Calculated properties

vdW-DF-cx predicts that a V$_{Ba}^{0}$ center (next to 2 Ge, 3 I and 1 Te) in Ba$_{4}$GeTeI$_{2}$ (space group P2/m, #10) (relative to the pure elements, supercell of 32 atoms) (remark: doubtful: it includes the strain energy of another functional's geometry) has a formation energy of 3.02 eV.
MACE-MPA-0 (machine-learned potential) predicts that a V$_{Zr}^{0}$ center in ZrTi$_{2}$N (space group Cmmm, #65) (relative to the pure elements, supercell of 36 atoms) has a formation energy of 3.46 eV.
DFT-PBEsol gives a neutral Co vacancy in MoIrCo2 (space group P4/mmm) (32-atom cell, from the pure elements) a formation energy of 2.22 eV.
DFT-r2SCAN predicts that a K$_{La}^{0}$ center in KLaTi$_{2}$O$_{6}$ (space group Imm2, #44) (relative to the pure elements, supercell of 40 atoms) has a formation energy of 7.94 eV.
r2SCAN+D3(BJ) gives a neutral Sr-on-Ca antisite in SrCa2TeO6 (space group R-3) (40-atom cell, from the pure elements) a formation energy of 0.02 eV.
DFT-PBEsol gives an Au$_{i}^{0}$ center in Sr$_{2}$Au$_{3}$Sn$_{4}$Ge (space group P$\bar{4}$m2, #115) (relative to the pure elements, supercell of 30 atoms) a formation energy of 0.88 eV.
DFT (LDA) gives a V$_{Sb}^{0}$ center (site 5 of 7) in ordered In$_{0.25}$Al$_{0.75}$As$_{0.125}$Sb$_{0.875}$ (space group P3m1, #156) (relative to the pure elements, supercell of 48 atoms) (remark: doubtful: it includes the strain energy of another functional's geometry) a formation energy of 3.97 eV.
PET-MAD-S 1.6 (machine-learned potential) gives a neutral Kr interstitial in Ca6InO8 (space group Fm-3m) (30-atom cell, from the pure elements) a formation energy of 1.84 eV.
rVV10 predicts that a V$_{Te}^{0}$ center (site 3 of 3) in NbW$_{3}$S$_{5}$Te$_{3}$ (space group P3m1, #156) (relative to the pure elements, supercell of 36 atoms) has a formation energy of 1.12 eV.
rVV10 predicts that a Re$_{Nb}^{0}$ center (site 2 of 2) in Nb$_{2}$MoReSe$_{8}$ (space group Pmm2, #25) (relative to the pure elements, supercell of 24 atoms) has a formation energy of 1.18 eV.
DFT-PBEsol gives a Zn$_{Mg}^{0}$ center in ordered Mg$_{0.25}$Cd$_{0.5}$Zn$_{0.25}$Se (space group Pm, #6) (relative to the pure elements, supercell of 32 atoms) a formation energy of 1.19 eV.
DFT-PBEsol predicts that a v$_{O}^{0}$ center (next to 1 Ta and 2 V) in VTaO$_{4}$ (space group I$\bar{4}$m2, #119) (relative to the pure elements, supercell of 30 atoms) has a formation energy of 5.31 eV.
r2SCAN+D3(BJ)-ATM predicts that an Al$_{i}^{0}$ center in ordered In$_{0.8}$Al$_{0.2}$N (space group Cm, #8) (relative to the pure elements, supercell of 30 atoms) has a formation energy of 3.17 eV.
DFT-PBEsol gives a V$_{Sn}^{0}$ center in ScCuSnS$_{3}$ (space group Cmc2$_{1}$, #36) (relative to the pure elements, supercell of 36 atoms) a formation energy of 1.24 eV.
MACE-MPA-0 (machine-learned potential) gives a V$_{P}^{0}$ center (site 6 of 6) in InGa$_{4}$BP$_{6}$ (space group P1, #1) (relative to the pure elements, supercell of 24 atoms) a formation energy of 0.84 eV.
DFT-HSE06 predicts that a V$_{Zn}^{0}$ center in SrZnC$_{2}$N$_{4}$ (space group P2$_{1}$/m, #11) (relative to the pure elements, supercell of 32 atoms) (remark: doubtful: it includes the strain energy of another functional's geometry) has a formation energy of 5.34 eV.